r²SCAN predicts that Rb2ThF6 (P-62m) has a hole effective mass in the ab plane of 25 mₑ and a hole effective mass along the c axis of 5.3 mₑ.

r²SCAN predicts that MoCuP2 (P6_3/mmc) has a formation energy of -0.34 eV per atom.

r2SCAN+U gives AgCuF3 (C2/m) a nearest-neighbour Cu–F distance of 1.88 Å and a nearest-neighbour Ag–F distance of 2.39 Å.

r2SCAN+rVV10 shifted to the HSE06 gap predicts that α-iodic acid has a refractive index along the a axis at 589 nm of 2.07, a real part of the refractive index for E ∥ b at 589 nm of 2.18 and a n_c(589 nm) of 2.13. In the lab, it shows a refractive index of 1.95 (at 589 nm) and a refractive index of 1.96 (α, single crystal, at 633 nm, along c).